First-principles data

We ran PBE0-D3(BJ) on the gas-phase reaction BiPhCl2 → BiCl2 + Ph and found that its length of the Bi-C bond to the dissociating ligand before dissociation is 2.223 Å, its total Wiberg-Mayer bond order to the leaving ligand is 0.90, its compliance-based force constant of the bond that breaks is 199 N/m, its Bader charge of the leaving ligand in the reactant is -0.28 e and its De to unrelaxed fragments is 270 kJ mol⁻¹. We ran PBE0-D3(BJ) on the gas-phase reaction BiMe2(CF3) → BiMe2 + CF3 and found that its length of the Bi-C bond to the dissociating ligand before dissociation is 2.311 Å, its total Wiberg-Mayer bond order to the leaving ligand is 0.81, its compliance-based force constant of the bond that breaks is 168 N/m, its Bader charge of the leaving ligand in the reactant is -0.45 e and its De to unrelaxed fragments is 248 kJ mol⁻¹. When the gas-phase reaction BiMe2(iBu) → BiMe2 + iBu is calculated with PBE0-D3(BJ), the length of the Bi-C bond to the dissociating ligand before dissociation is 2.273 Å, the total Wiberg-Mayer bond order to the leaving ligand is 0.92, the compliance-based force constant of the bond that breaks is 169 N/m, the Bader charge of the leaving ligand in the reactant is -0.29 e and the De to unrelaxed fragments is 248 kJ mol⁻¹. When the gas-phase reaction Bi(iBu)3 → Bi(iBu)2 + iBu is calculated with PBE0-D3(BJ), the length of the Bi-C bond to the dissociating ligand before dissociation is 2.274 Å, the total Wiberg-Mayer bond order to the leaving ligand is 0.92, the compliance-based force constant of the bond that breaks is 168 N/m, the Bader charge of the leaving ligand in the reactant is -0.29 e and the De to unrelaxed fragments is 249 kJ mol⁻¹.